Computed values

| crystal | space group | system | theory | resistivity times mean free path, ρλ (in the basal plane) [10⁻¹⁶ Ω m²] | resistivity times mean free path, ρλ (along c) [10⁻¹⁶ Ω m²] |
|---|---|---|---|---|---|
| AlNi | R-3m | - | DFT (PBEsol) | 11.14 | 6.663 |
| D022 NbPd3 | I4/mmm | - | DFT (PBEsol) | 11.54 | 17.96 |
| gamma-titanium aluminide | P4/mmm | at 6 GPa | vdW-DF-cx | 7.810 | 9.953 |
| TaVC2 | R-3m | - | DFT (PBEsol) | 8.675 | 11.17 |